Simulation summary

wet-etch step in which aqueous NH$_{2}$O⁻ cleaves the SiC or SiCO model cluster Si(OH)$_{3}$-CH$_{2}$SiH$_{3}$ at the Si-C bond, 3 further explicit waters, etchant at 1 mol/L, associative path / ωB97M-V/SMD//B3LYP-D4 (remark: this method missed its lab check; B3LYP-D4 and ωB97M-V disagree, so the saddle may be misplaced) / gas-phase electronic energy term in the Gibbs free energy barrier ΔG‡ at 25 °C 91.2 kJ mol⁻¹ / contribution of implicit solvation to the free energy of activation at 25 °C 31.4 kJ mol⁻¹ / zero-point energy contribution to the Gibbs free energy of activation at 25 °C -3.8 kJ mol⁻¹ / thermal enthalpy contribution to ΔG‡ at 25 °C -2.3 kJ mol⁻¹ / entropy term (-TΔS) of the free energy barrier at 25 °C 8.4 kJ mol⁻¹
Si–N bond-breaking reaction between H$_{3}$PO$_{4}$ and Si(OH)$_{2}$-NH in the Si3N4 model ring Si(OH)$_{2}$NH(SiH$_{2}$NH) under aqueous conditions, 3 further explicit waters, etchant at 1 mol/L, associative path / ωB97M-V/SMD//B3LYP-D4 (remark: this method missed its lab check; rough, as its top isn't a saddle; ωB97M-V's Si-N barriers are far below those from measured etch rates) / gas-phase electronic energy term in the Gibbs free energy barrier ΔG‡ at 25 °C -88.0 kJ mol⁻¹ / contribution of implicit solvation to the free energy of activation at 25 °C 30.1 kJ mol⁻¹ / zero-point energy contribution to the Gibbs free energy of activation at 25 °C 12.4 kJ mol⁻¹ / thermal enthalpy contribution to ΔG‡ at 25 °C -3.9 kJ mol⁻¹ / entropy term (-TΔS) of the free energy barrier at 25 °C 60.6 kJ mol⁻¹
H$_{3}$O⁺-assisted cleavage of the Si–O bond by HF in water for the Si(OSiH$_{3}$)(OH)F-OSiH$_{3}$ cluster model of SiO$_{2}$, 3 further explicit waters, etchant at 1 mol/L, its parts already together, associative path / ωB97M-V/SMD//B3LYP-D4 (remark: this method missed its lab check) / gas-phase electronic energy term in the Gibbs free energy barrier ΔG‡ at 25 °C 1.0 kJ mol⁻¹ / contribution of implicit solvation to the free energy of activation at 25 °C -25.6 kJ mol⁻¹ / zero-point energy contribution to the Gibbs free energy of activation at 25 °C 17.4 kJ mol⁻¹ / thermal enthalpy contribution to ΔG‡ at 25 °C -2.5 kJ mol⁻¹ / entropy term (-TΔS) of the free energy barrier at 25 °C 62.6 kJ mol⁻¹
cleavage of the Si–F bond by water, assisted by H$_{3}$PO$_{4}$, in the Si(SiH$_{3}$)$_{3}$–F cluster model of halogen-etched silicon in aqueous solution, 3 further explicit waters, etchant at 1 mol/L, direct path with no adduct / ωB97M-V/SMD//B3LYP-D4 (remark: this method missed its lab check) / gas-phase electronic energy term in the Gibbs free energy barrier ΔG‡ at 25 °C 11.8 kJ mol⁻¹ / contribution of implicit solvation to the free energy of activation at 25 °C 5.4 kJ mol⁻¹ / zero-point energy contribution to the Gibbs free energy of activation at 25 °C -3.1 kJ mol⁻¹ / thermal enthalpy contribution to ΔG‡ at 25 °C -3.2 kJ mol⁻¹ / entropy term (-TΔS) of the free energy barrier at 25 °C 62.7 kJ mol⁻¹
H$_{3}$O⁺-mediated Si–O bond hydrolysis in Si(OSiH$_{3}$)$_{3}$–OH (SiO$_{2}$ cluster model) in aqueous solution, 3 further explicit waters, etchant at 1 mol/L, associative path / ωB97M-V/SMD//B3LYP-D4 (remark: this method missed its lab check; probably too high, as the hydronium must stay beside the bond) / gas-phase electronic energy term in the Gibbs free energy barrier ΔG‡ at 25 °C -37.2 kJ mol⁻¹ / contribution of implicit solvation to the free energy of activation at 25 °C 47.9 kJ mol⁻¹ / zero-point energy contribution to the Gibbs free energy of activation at 25 °C 9.4 kJ mol⁻¹ / thermal enthalpy contribution to ΔG‡ at 25 °C -0.9 kJ mol⁻¹ / entropy term (-TΔS) of the free energy barrier at 25 °C 58.2 kJ mol⁻¹
the aqueous cleavage of the Ge-Si bond of GeH(SiH3)(OH)-SiH3 (a cluster model of SiGe) by water, 3 further explicit waters, in pure water, direct path with no adduct / ωB97M-V/SMD//B3LYP-D4 (remark: this method missed its lab check; ωB97M-V's barriers for Ge and SiGe are far above those from measured etch rates) / gas-phase electronic energy term in the Gibbs free energy barrier ΔG‡ at 25 °C 132.4 kJ mol⁻¹ / contribution of implicit solvation to the free energy of activation at 25 °C -9.0 kJ mol⁻¹ / zero-point energy contribution to the Gibbs free energy of activation at 25 °C -2.0 kJ mol⁻¹ / thermal enthalpy contribution to ΔG‡ at 25 °C -1.1 kJ mol⁻¹ / entropy term (-TΔS) of the free energy barrier at 25 °C 46.2 kJ mol⁻¹
cleavage of the Si–O bond in the Ga silicate model cluster Si(OH)$_{3}$-OGa(OH)$_{2}$(H$_{2}$O) by aqueous HF$_{2}$⁻, 3 further explicit waters, etchant at 1 mol/L, associative path / ωB97M-V/SMD//B3LYP-D4 (remark: this method missed its lab check; the metal has fewer neighbors than in many solids, so may react far more easily than its film; the metal may hold too few waters; forms with a further bridge, which can be much lower, were left out) / gas-phase electronic energy term in the Gibbs free energy barrier ΔG‡ at 25 °C 61.8 kJ mol⁻¹ / contribution of implicit solvation to the free energy of activation at 25 °C -13.9 kJ mol⁻¹ / zero-point energy contribution to the Gibbs free energy of activation at 25 °C -11.4 kJ mol⁻¹ / thermal enthalpy contribution to ΔG‡ at 25 °C -0.3 kJ mol⁻¹ / entropy term (-TΔS) of the free energy barrier at 25 °C 1.2 kJ mol⁻¹
the aqueous oxidation of the Si-Si bond of SiH(SiH3)2-SiH3 (a cluster model of silicon) by peracetic acid with HF, 3 further explicit waters, etchant at 1 mol/L, its parts already together, one-step oxidation / ωB97M-V/SMD//B3LYP-D4 (remark: this method missed its lab check) / gas-phase electronic energy term in the Gibbs free energy barrier ΔG‡ at 25 °C 89.7 kJ mol⁻¹ / contribution of implicit solvation to the free energy of activation at 25 °C -20.6 kJ mol⁻¹ / zero-point energy contribution to the Gibbs free energy of activation at 25 °C 0.1 kJ mol⁻¹ / thermal enthalpy contribution to ΔG‡ at 25 °C 1.7 kJ mol⁻¹ / entropy term (-TΔS) of the free energy barrier at 25 °C 48.2 kJ mol⁻¹
In(OH)$_{2}$(H$_{2}$O)–PH$_{2}$ + H2O (aqueous In–P cleavage, InP cluster model), no further explicit waters, etchant at 1 mol/L, hydrolysis / ωB97M-V/SMD//B3LYP-D4 (remark: this method missed its lab check; a lower path may exist; the metal has fewer neighbors than in many solids, so may react far more easily than its film; the metal may hold too few waters; ωB97M-V's barriers on metals are below measured ones) / gas-phase electronic energy term in the Gibbs free energy barrier ΔG‡ at 25 °C 90.7 kJ mol⁻¹ / contribution of implicit solvation to the free energy of activation at 25 °C 22.5 kJ mol⁻¹ / zero-point energy contribution to the Gibbs free energy of activation at 25 °C -5.4 kJ mol⁻¹ / thermal enthalpy contribution to ΔG‡ at 25 °C -2.4 kJ mol⁻¹ / entropy term (-TΔS) of the free energy barrier at 25 °C 27.8 kJ mol⁻¹
H$_{2}$O$_{2}$-mediated Si–O bond scission in the SiO$_{2}$ model cluster Si(OSiH$_{3}$)(OH)$_{2}$-OSiH$_{3}$ in water without cleavage of the etchant's O–O bond, 3 further explicit waters, etchant at 1 mol/L, associative path / ωB97M-V/SMD//B3LYP-D4 (remark: this method missed its lab check) / gas-phase electronic energy term in the Gibbs free energy barrier ΔG‡ at 25 °C -13.3 kJ mol⁻¹ / contribution of implicit solvation to the free energy of activation at 25 °C 30.1 kJ mol⁻¹ / zero-point energy contribution to the Gibbs free energy of activation at 25 °C 3.6 kJ mol⁻¹ / thermal enthalpy contribution to ΔG‡ at 25 °C -5.3 kJ mol⁻¹ / entropy term (-TΔS) of the free energy barrier at 25 °C 67.2 kJ mol⁻¹
breaking of the Si-O bond in a cluster model of SiO$_{2}$, Si(OSiH$_{3}$)$_{2}$(OH)-OSiH$_{3}$, on reaction with HCl in the aqueous phase, 3 further explicit waters, etchant at 1 mol/L, its parts already together, direct path with no adduct / ωB97M-V/SMD//B3LYP-D4 (remark: this method missed its lab check) / gas-phase electronic energy term in the Gibbs free energy barrier ΔG‡ at 25 °C -40.2 kJ mol⁻¹ / contribution of implicit solvation to the free energy of activation at 25 °C 71.2 kJ mol⁻¹ / zero-point energy contribution to the Gibbs free energy of activation at 25 °C 4.6 kJ mol⁻¹ / thermal enthalpy contribution to ΔG‡ at 25 °C 4.2 kJ mol⁻¹ / entropy term (-TΔS) of the free energy barrier at 25 °C 47.3 kJ mol⁻¹
aqueous cleavage of the B-N bond of B(OH)2-NHB(NH2)2 (a cluster model of boron nitride) by OH⁻, 3 further explicit waters, etchant at 1 mol/L, associative path / ωB97M-V/SMD//B3LYP-D4 (remark: this method missed its lab check) / gas-phase electronic energy term in the Gibbs free energy barrier ΔG‡ at 25 °C -51.6 kJ mol⁻¹ / contribution of implicit solvation to the free energy of activation at 25 °C 42.0 kJ mol⁻¹ / zero-point energy contribution to the Gibbs free energy of activation at 25 °C 11.2 kJ mol⁻¹ / thermal enthalpy contribution to ΔG‡ at 25 °C -6.1 kJ mol⁻¹ / entropy term (-TΔS) of the free energy barrier at 25 °C 66.8 kJ mol⁻¹
Si–H hydrolysis step for Si(SiH$_{3}$)$_{3}$-H in water, facilitated by H$_{3}$PO$_{4}$ (silicon cluster model), 3 further explicit waters, etchant at 1 mol/L, direct path with no adduct / ωB97M-V/SMD//B3LYP-D4 (remark: this method missed its lab check) / gas-phase electronic energy term in the Gibbs free energy barrier ΔG‡ at 25 °C 86.6 kJ mol⁻¹ / contribution of implicit solvation to the free energy of activation at 25 °C 7.2 kJ mol⁻¹ / zero-point energy contribution to the Gibbs free energy of activation at 25 °C -4.0 kJ mol⁻¹ / thermal enthalpy contribution to ΔG‡ at 25 °C -2.0 kJ mol⁻¹ / entropy term (-TΔS) of the free energy barrier at 25 °C 60.5 kJ mol⁻¹
H$_{2}$PO$_{4}$⁻ attack on a TaO(OH)$_{2}$-OTaO(OH)$_{2}$ cluster representing Ta$_{2}$O$_{5}$ with Ta–O bond rupture in aqueous medium, 3 further explicit waters, etchant at 1 mol/L, a path on which the metal first binds the new group / ωB97M-V/SMD//B3LYP-D4 (remark: this method missed its lab check; rough, as its top isn't a saddle; the metal has fewer neighbors than in many solids, so may react far more easily than its film; the metal may hold too few waters; ωB97M-V's barriers on metals are below measured ones; forms with a further bridge, which can be much lower, were left out) / gas-phase electronic energy term in the Gibbs free energy barrier ΔG‡ at 25 °C 39.4 kJ mol⁻¹ / contribution of implicit solvation to the free energy of activation at 25 °C 7.6 kJ mol⁻¹ / zero-point energy contribution to the Gibbs free energy of activation at 25 °C 6.8 kJ mol⁻¹ / thermal enthalpy contribution to ΔG‡ at 25 °C -3.2 kJ mol⁻¹ / entropy term (-TΔS) of the free energy barrier at 25 °C 6.1 kJ mol⁻¹
the aqueous cleavage of the Ga-N bond of [Ga(OH)3-NH2]⁻ (a cluster model of GaN in an alkali) by water, 3 further explicit waters, in pure water, hydrolysis / ωB97M-V/SMD//B3LYP-D4 (remark: this method missed its lab check; the metal has fewer neighbors than in many solids, so may react far more easily than its film; the metal may hold too few waters; ωB97M-V's barriers on metals are below measured ones) / gas-phase electronic energy term in the Gibbs free energy barrier ΔG‡ at 25 °C 3.4 kJ mol⁻¹ / contribution of implicit solvation to the free energy of activation at 25 °C 13.4 kJ mol⁻¹ / zero-point energy contribution to the Gibbs free energy of activation at 25 °C -7.6 kJ mol⁻¹ / thermal enthalpy contribution to ΔG‡ at 25 °C 2.3 kJ mol⁻¹ / entropy term (-TΔS) of the free energy barrier at 25 °C -6.6 kJ mol⁻¹
the aqueous cleavage of the V-O bond of VO(OH)2-OVO(OH)2 (a cluster model of V2O5) by HF with H3O⁺, 3 further explicit waters, etchant at 1 mol/L, its parts already together, a path on which the metal first binds the new group / ωB97M-V/SMD//B3LYP-D4 (remark: this method missed its lab check; the metal has fewer neighbors than in many solids, so may react far more easily than its film; the metal may hold too few waters; ωB97M-V's barriers on metals are below measured ones; forms with a further bridge, which can be much lower, were left out) / gas-phase electronic energy term in the Gibbs free energy barrier ΔG‡ at 25 °C -66.8 kJ mol⁻¹ / contribution of implicit solvation to the free energy of activation at 25 °C 33.9 kJ mol⁻¹ / zero-point energy contribution to the Gibbs free energy of activation at 25 °C 18.0 kJ mol⁻¹ / thermal enthalpy contribution to ΔG‡ at 25 °C -1.4 kJ mol⁻¹ / entropy term (-TΔS) of the free energy barrier at 25 °C 61.1 kJ mol⁻¹
the aqueous oxidation of the Si-Si bond of Si(SiH3)(OH)F-SiH3 (a cluster model of silicon) by H2O2, 3 further explicit waters, etchant at 1 mol/L, multistep oxidation / ωB97M-V/SMD//B3LYP-D4 (remark: this method missed its lab check) / gas-phase electronic energy term in the Gibbs free energy barrier ΔG‡ at 25 °C -15.1 kJ mol⁻¹ / contribution of implicit solvation to the free energy of activation at 25 °C 46.7 kJ mol⁻¹ / zero-point energy contribution to the Gibbs free energy of activation at 25 °C 2.9 kJ mol⁻¹ / thermal enthalpy contribution to ΔG‡ at 25 °C -3.7 kJ mol⁻¹ / entropy term (-TΔS) of the free energy barrier at 25 °C 60.6 kJ mol⁻¹
aqueous cleavage of the Ge-Si bond of GeH-Si at a corner of a ten-atom cage cut from silicon and capped with H, as on a (111) face, with Si elsewhere (a cluster model of SiGe) by HF2⁻, 3 further explicit waters, etchant at 1 mol/L, direct path with no adduct / ωB97M-V/SMD//B3LYP-D4 (remark: this method missed its lab check; ωB97M-V's barriers for Ge and SiGe are far above those from measured etch rates) / gas-phase electronic energy term in the Gibbs free energy barrier ΔG‡ at 25 °C 44.0 kJ mol⁻¹ / contribution of implicit solvation to the free energy of activation at 25 °C 80.4 kJ mol⁻¹ / zero-point energy contribution to the Gibbs free energy of activation at 25 °C -4.7 kJ mol⁻¹ / thermal enthalpy contribution to ΔG‡ at 25 °C 5.2 kJ mol⁻¹ / entropy term (-TΔS) of the free energy barrier at 25 °C 43.8 kJ mol⁻¹
aqueous-phase Si-O bond scission by HF in the SiGe oxide model cluster SiF$_{3}$-OGe(OH)$_{3}$, 3 further explicit waters, etchant at 1 mol/L, associative path / ωB97M-V/SMD//B3LYP-D4 (remark: this method missed its lab check) / gas-phase electronic energy term in the Gibbs free energy barrier ΔG‡ at 25 °C -11.5 kJ mol⁻¹ / contribution of implicit solvation to the free energy of activation at 25 °C -23.9 kJ mol⁻¹ / zero-point energy contribution to the Gibbs free energy of activation at 25 °C 10.2 kJ mol⁻¹ / thermal enthalpy contribution to ΔG‡ at 25 °C -3.2 kJ mol⁻¹ / entropy term (-TΔS) of the free energy barrier at 25 °C 61.0 kJ mol⁻¹
breaking of the Si-O bond in a cluster model of SiO$_{2}$, Si(OSiH$_{3}$)$_{3}$-OH, on reaction with HCl in the aqueous phase, 3 further explicit waters, etchant at 1 mol/L, its parts already together, direct path with no adduct / ωB97M-V/SMD//B3LYP-D4 (remark: this method missed its lab check) / gas-phase electronic energy term in the Gibbs free energy barrier ΔG‡ at 25 °C -61.8 kJ mol⁻¹ / contribution of implicit solvation to the free energy of activation at 25 °C 84.3 kJ mol⁻¹ / zero-point energy contribution to the Gibbs free energy of activation at 25 °C 4.8 kJ mol⁻¹ / thermal enthalpy contribution to ΔG‡ at 25 °C 6.1 kJ mol⁻¹ / entropy term (-TΔS) of the free energy barrier at 25 °C 43.8 kJ mol⁻¹
aqueous cleavage of the Si-C bond of Si(OH)3-CH2SiH3 (a cluster model of SiC or SiCO) by water (helped by NH3), 3 further explicit waters, etchant at 1 mol/L, associative path / ωB97M-V/SMD//B3LYP-D4 (remark: this method missed its lab check) / gas-phase electronic energy term in the Gibbs free energy barrier ΔG‡ at 25 °C 124.0 kJ mol⁻¹ / contribution of implicit solvation to the free energy of activation at 25 °C -58.4 kJ mol⁻¹ / zero-point energy contribution to the Gibbs free energy of activation at 25 °C 11.8 kJ mol⁻¹ / thermal enthalpy contribution to ΔG‡ at 25 °C -3.1 kJ mol⁻¹ / entropy term (-TΔS) of the free energy barrier at 25 °C 60.3 kJ mol⁻¹
cleavage of the Si–Cl bond by water, assisted by HF, in the SiH$_{2}$(SiH$_{3}$)–Cl cluster model of halogen-etched silicon in aqueous solution, 3 further explicit waters, etchant at 1 mol/L, associative path / ωB97M-V/SMD//B3LYP-D4 (remark: this method missed its lab check; rough, as its top isn't a saddle) / gas-phase electronic energy term in the Gibbs free energy barrier ΔG‡ at 25 °C 19.1 kJ mol⁻¹ / contribution of implicit solvation to the free energy of activation at 25 °C -34.4 kJ mol⁻¹ / zero-point energy contribution to the Gibbs free energy of activation at 25 °C 3.3 kJ mol⁻¹ / thermal enthalpy contribution to ΔG‡ at 25 °C 3.9 kJ mol⁻¹ / entropy term (-TΔS) of the free energy barrier at 25 °C 41.6 kJ mol⁻¹
aqueous cleavage of the B-O bond of B(OH)2-OSi(OH)3 (a cluster model of borosilicate glass) by two HF, 3 further explicit waters, etchant at 1 mol/L, its parts already together, associative path / ωB97M-V/SMD//B3LYP-D4 (remark: this method missed its lab check) / gas-phase electronic energy term in the Gibbs free energy barrier ΔG‡ at 25 °C -24.8 kJ mol⁻¹ / contribution of implicit solvation to the free energy of activation at 25 °C 8.1 kJ mol⁻¹ / zero-point energy contribution to the Gibbs free energy of activation at 25 °C 6.5 kJ mol⁻¹ / thermal enthalpy contribution to ΔG‡ at 25 °C -2.2 kJ mol⁻¹ / entropy term (-TΔS) of the free energy barrier at 25 °C 60.0 kJ mol⁻¹
aqueous cleavage of the Sn-O bond of Sn(OH)3-OZn(OH)(H2O)2 (a cluster model of an oxide of In, Ga, Zn or Sn, such as IGZO or ITO) by acid hydrolysis with H3O⁺, 3 further explicit waters, etchant at 1 mol/L, hydrolysis / ωB97M-V/SMD//B3LYP-D4 (remark: this method missed its lab check; the metal has fewer neighbors than in many solids, so may react far more easily than its film; the metal may hold too few waters; ωB97M-V's barriers on metals are below measured ones; forms with a further bridge, which can be much lower, were left out) / gas-phase electronic energy term in the Gibbs free energy barrier ΔG‡ at 25 °C 45.3 kJ mol⁻¹ / contribution of implicit solvation to the free energy of activation at 25 °C 30.4 kJ mol⁻¹ / zero-point energy contribution to the Gibbs free energy of activation at 25 °C -0.5 kJ mol⁻¹ / thermal enthalpy contribution to ΔG‡ at 25 °C -2.4 kJ mol⁻¹ / entropy term (-TΔS) of the free energy barrier at 25 °C 3.2 kJ mol⁻¹